Calculated properties

Task: estimate the r2SCAN result for AlMg14Sb (space group P-6m2, No. 187).
Answer: N(EF) 0.34 per eV per atom

Q: What does r²SCAN+rVV10 give for K6P4V (space group P63mc, No. 186)?
A: The N(EF) is 0.88 per eV per atom.